DFT results

At the HSE06 on r2SCAN geometries level, Fd-3m Ge_(1−x)As_x with x = 1.85% (8.1×10²⁰ substitutional As atoms per cm³) (periodic neutral impurities, r2SCAN lattice of the undoped host, spin-orbit coupling neglected, conduction band minimum taken at the L point) (remark: not checked against measurements) shows a shift of the valence band edge on doping (aligned at the host's cores) of -0.071 eV, a spectral weight kept by the valence band edge of 99 %, a share of the valence band edge on As of 1.4 %, a shift of the conduction band edge on doping (aligned at the host's cores) of -0.159 eV, a spectral weight kept by the conduction band edge of 91 % and a share of the conduction band edge on As of 5.1 %.